crystal  symmetry  case  method  remark  largest on-site spin moment [Bohr magnetons]
Tl2NiCl5  I4mm  -  HSE  -  0.965
C4H8CuN2O4  P21/c  at a pressure of 6 GPa  HSE06+D3  -  0.711
CuFe2IO6  R3  -  HISS  not the ground state  4.256
Eu2ZnAs2  P63mc  -  PBE+U  -  6.710